Computed values

HSE06 run on O7Pb2Ta2 [Cmc21] finished: net magnetic moment μ = 0.00 Bohr magnetons per atom
HSE06 run on NaO2Ta [P63/mmc] finished: net magnetic moment μ = 0.00 Bohr magnetons per atom